* PdAuO$_{2}$ (P6$_{3}$/mmc, no. 194), Cu$_{\mathrm{Au}}$ defect, 1-in-8 replacement: r2SCAN+SOC energy of substitution -0.5 eV
* Ca$_{2}$GaAl (Cmcm, no. 63), In$_{\mathrm{Al}}$ defect, 1-in-8 replacement: PET-OMat-S (machine-learned potential) energy of substitution -0.2 eV
* La3BiSe2 (P-3m1), Te substituting for Se, 1 in 8: r2SCAN+D4 energy of substitution 0.9 eV
* Sn3PtSSe7 (P1), Te substituting for Se (site 7 of 7), 1 in 14: DFT-HSE06 (remark: doubtful: it includes the strain energy of another functional's geometry) energy of substitution 0.6 eV
* KYIn$_{2}$Cl$_{6}$ (R3, no. 146), Tl$_{\mathrm{In}}$ defect (site 2 of 2), 1-in-6 replacement: SevenNet-0 (machine-learned potential) energy of substitution -0.4 eV
* In3AlSb4 (I-42m), Ga substituting for In (site 2 of 2), 1 in 12: PET-MAD-S 1.6+D3(BJ) (machine-learned potential) energy of substitution 0.1 eV
* Ni$_{6}$Cu$_{3}$Sn$_{2}$Sb (P$\bar{3}$m1, no. 164), Pd$_{\mathrm{Ni}}$ defect (next to 4 Cu, 1 Sb and 3 Sn), 1-in-24 replacement: DFT-r2SCAN energy of substitution -0.3 eV
* In$_{2}$Ga$_{2}$AlN$_{5}$ (Cm, no. 8), As$_{\mathrm{N}}$ defect (next to 2 Ga and 2 In), 1-in-25 replacement: DFT-r2SCAN energy of substitution 2.5 eV
* Zr3C2O (C2/m), N substituting for O, 1 in 6: r2SCAN+rVV10 energy of substitution 1.8 eV
* Cd$_{2}$HgS$_{2}$Se (Cmc2$_{1}$, no. 36), Al$_{\mathrm{Hg}}$ defect, 1-in-6 replacement: DFT-HSE06 (remark: doubtful: it includes the strain energy of another functional's geometry) energy of substitution -0.9 eV
* HfTa2TiSe8, I substituting for Se (site 1 of 8) in a sheet, 1 in 32: DFT-HSE06 (remark: doubtful: it includes the strain energy of another functional's geometry) energy of substitution -0.3 eV
* Y$_{8}$ZnAs$_{3}$Te$_{4}$ (R$\bar{3}$m, no. 166), Al$_{\mathrm{As}}$ defect, 1-in-6 replacement: BEEF-vdW energy of substitution 3.0 eV
* ScHfZr$_{2}$ (Pnma, no. 62), Ti$_{\mathrm{Zr}}$ defect (site 2 of 2), 1-in-16 replacement: DFT-r2SCAN energy of substitution 0.2 eV
* SiGe (Imm2, no. 44), Bi$_{\mathrm{Ge}}$ defect (next to 4 Si), 1-in-16 replacement: PET-MAD-S 1.6 (machine-learned potential) energy of substitution 1.5 eV
* Ir$_{6}$InAl (P4/mmm, no. 123), Au$_{\mathrm{Ir}}$ defect (next to 4 In and 8 Ir), 1-in-24 replacement: DFT-HSE06 (remark: doubtful: it includes the strain energy of another functional's geometry) energy of substitution 0.2 eV
* Cd$_{8}$SeTe$_{7}$ (P3m1, no. 156), P$_{\mathrm{Te}}$ defect (site 1 of 7), 1-in-21 replacement: DFT (LDA) (remark: doubtful: it includes the strain energy of another functional's geometry) energy of substitution 1.5 eV
* Hf2Zr2N3 (Cm), C substituting for N (site 3 of 6), 1 in 18: DFT-PBEsol energy of substitution 1.9 eV
* La5Ga2 (C2/c), Si substituting for Ga, 1 in 8: DFT-r2SCAN energy of substitution -0.2 eV
* Ag$_{2}$SnTe$_{3}$ (Fdd2, no. 43), Cl$_{\mathrm{Te}}$ defect (site 1 of 3), 1-in-12 replacement: DFT-r2SCAN energy of substitution -0.4 eV
* TeSe$_{2}$ (C2, no. 5), Al$_{\mathrm{Te}}$ defect, 1-in-8 replacement: r2SCAN+rVV10 (remark: doubtful: it includes the strain energy of another functional's geometry) energy of substitution -1.3 eV
* PtMn (P4/mmm, no. 123), Nb$_{\mathrm{Mn}}$ defect, 1-in-16 replacement: DFT-PBEsol energy of substitution -0.5 eV
* Cr$_{2}$Hf$_{2}$C$_{3}$ (P$\bar{1}$, no. 2), Co$_{\mathrm{Cr}}$ defect, 1-in-10 replacement: DFT-HSE06 energy of substitution 0.2 eV
* GeGa$_{2}$O$_{4}$ (Ama2, no. 40), Sn$_{\mathrm{Ga}}$ defect, 1-in-12 replacement: DFT-PBEsol energy of substitution 2.3 eV
* Cu$_{3}$AsS$_{4}$ (P$\bar{4}$3m, no. 215), In$_{\mathrm{As}}$ defect, 1-in-4 replacement: DFT-HSE06 energy of substitution -0.6 eV